Computed values

Compound & Symmetry & Method & Remark & Volume [Å³ per atom] \\
\hline
SnPb$_5$S$_3$Te$_2$Se & Cm & GGA-PBEsol & - & 28.2 \\
CoNi$_2$Te$_2$ (cobalt nickel telluride) & Ibam & GGA-PBEsol & - & 15.7 \\
CaGaAsO & P6$_3$mc & r2SCAN meta-GGA & - & 18.9 \\
Tl4C2Se5S & P1 & r2SCAN meta-GGA & - & 27.7 \\
PbClI & P4/nmm & PET-MAD-S 1.6 (machine-learned potential) & - & 31.2 \\
TiGeO4 & I-4m2 & GGA-PBEsol & - & 11.1 \\
SbNSe & P2$_1$/c & rev-vdW-DF2 & - & 31.1 \\
La-Pt-Au compound LaPt$_2$Au$_2$ & Immm & PET-MAD-S 1.6 (machine-learned potential) & doubtful: it relaxed to a cell whose proportions differ from the given one's by over 8% & 20.4 \\